| Formula | Case | Theory | Remark | Result |
|---|---|---|---|---|
| shorted Hf₀.₅Zr₀.₅O₂-based FeCAP (Pca21 phase, (001) orientation) with WSi₂(001) electrodes terminated by silicon | 8 cation planes thick, ordered alloy, tetragonal WSi2 strained to fit the film, abrupt single-domain model, polarization counted from cubic fluorite | r2SCAN+rVV10 | not checked against measurements | out-of-plane polarization at the film center normalized to the bulk value 115 % |
| amorphous In-Ga-Zn-O (In:Ga:Zn = 4:2:3) | O atom (neighbours Zn at 1.90 Å (which has 4 O), In at 2.13 Å (5 O), In at 2.15 Å (6 O); 2.57 Å from the defect) at interstitial H (charge -1; as H on metal; nearest metals Zn at 1.6 Å, In at 2.1 Å, In at 2.9 Å, In at 3.0 Å and In at 3.1 Å) | HSE06 ΔSCF on r2SCAN geometries | not checked against measurements; a learned potential made the glass; usually not the lowest form at this charge; without the cell's charged background, about 0.2 eV higher per unit of positive charge | O 1s core-level binding energy shift relative to the O average in the defect-free film -0.97 eV |
| gaseous MoCl4(NEt2) | name: tetrachloro(diethylamido)molybdenum | ωB97M-V//ωB97X-D3(BJ) | not checked against measurements; far from the other functionals | ionization energy without geometry relaxation 8.53 eV |
| AlMe3 adsorbed on AlN(10-10), with one NH2 on each top Al and one H on each top N | molecular adsorption, coverage 1.08 nm⁻² | HSE06-D3//r2SCAN+rVV10 | not checked against measurements | adsorption energy relative to ½ Al2Me6 -1.01 eV |
| C diffusion into the Ru(101̄0) surface | C areal density 1.4 nm⁻², initial state: most stable surface site, final state: most stable subsurface site no deeper than 2.15 Å | rev-vdW-DF2 + harmonic transition-state theory | a lower route may have been missed | log₁₀(k/s⁻¹) at 200 °C 2.6; log₁₀(k/s⁻¹) at 300 °C 4.4; log₁₀(k/s⁻¹) at 400 °C 5.7 |
| α-aluminum(III) oxide | substitutional Si on the Al site, charge state 0, total spin 1/2, approximate point group C3 | r2SCAN on HSE06 geometries | this charge is never the stable one | total net spin on aluminum atoms 0.04 electrons; total net spin on oxygen atoms 0.45 electrons; total net spin on silicon atoms 0.52 electrons |
| a-WO₃ with 4.1 OH/nm² (W native oxide model) | reaction [C2H3O2]* + HfCl4 → Cl* + [C2H3O2]HfCl3 at a full inhibitor layer of acetic acid (bound by AcOH + OH* → C2H3O2* + H2O; 3.4 per nm²), at a gas pressure of 10 Pa, in a 1.46 nm² simulation cell | transition-state theory on ωB97M-V//r2SCAN+rVV10 | not checked against measurements; an unconfirmed saddle; one patch of a glass that a learned potential made; with estimated vibrations | log10 of the net rate per site in s⁻¹ at 150 °C, ignoring competing reactions -10.7; log10 of the net rate per site in s⁻¹ at 250 °C, ignoring competing reactions -6.3; log10 of the net rate per site in s⁻¹ at 350 °C, ignoring competing reactions -5.1 |
| (110)-oriented silicon with hydrogen surface termination outside the reaction site | band of the Ge-H stretch of GeH bonded to Ge and two Si (one mode per cell) at the reacting site after the step Si2H6(g) → Si2H5* + H* (at two bonded surface atoms (bare Ge and bare Ge)), computational cell 1.3 nm² in area | r2SCAN+rVV10 | the product may have lower forms | bond length averaged over the stretching bonds 1.542 Å; Cartesian interatomic force constant along the bond 14.7 eV/Å² |
| the gas-phase reaction Al(CH3CH(CH3)O)(C2H5)2 → Al(C2H5)2 + CH3CH(CH3)O | - | ωB97M-V//PBE0-D3(BJ) | not checked against measurements | reaction enthalpy at 298 K 495.7 kJ mol⁻¹ |
| Pt (111), bare | reaction Hf(NMe2)4 → C8H23HfN4* + H* (by C-H scission; Hf(NMe2)4 = tetrakis(dimethylamido)hafnium) at a full inhibitor layer of acetylacetone (enol) (bound by Hacac → C5H7O2* + ½ H2; 2.4 per nm²), 1.67 nm² of surface per supercell | r2SCAN+rVV10 | not checked against measurements | transition-state level, with the zero of energy at the separated reactants -0.33 eV; activation energy from the adsorbed state 0.55 eV; E_TS(inhibited) − E_TS(uninhibited), each at its best site 3.20 eV; energy change of reaction from isolated reactants to adsorbed products -0.96 eV |
| Te-site Au in free-standing 2H-MoTe₂ single layer | - | r2SCAN+rVV10 | such values missed their lab check | E(+/0) - E_VBM 0.29 eV; E_CBM - E(+/0) 0.88 eV; (+1/0) charge transition level relative to the vacuum level -4.78 eV; E(0/−) - E_VBM 0.92 eV; E_CBM - E(0/−) 0.25 eV; (0/-1) charge transition level relative to the vacuum level -4.16 eV |
| InGaZnO₄ (amorphous, low density, 5.24 g/cm³) | Zn atom (bonded to 4 O; 3.28 Å from the defect) at interstitial H (charge -1; as a hydroxyl; nearest metals Zn at 2.7 Å, In at 2.7 Å, Ga at 3.0 Å, Ga at 3.1 Å and In at 3.2 Å) | r2SCAN | not checked against measurements; a learned potential made the glass; metals trap two of the electrons, and in HSE06 such forms are almost never as stable as charge +1; includes a lasting rearrangement of the glass; without the cell's charged background, about 0.2 eV higher per unit of positive charge; with the core hole its sign may differ | ΔE_B(Zn 1s, initial state) with respect to the pristine-film Zn average 0.12 eV; Zn 1s binding energy shift in the initial-state approximation, relative to the same atom without the defect 0.16 eV |